Task: estimate the r2SCAN result for AgTa3O8 [P21/c].
Answer: calculated band-gap energy 2.62 eV